formula  symmetry  case  theory  surface energy [J/m²]
Hf-Co compound Hf2Co17  No. 166  (0001) slab  DFT (r2SCAN)  2.37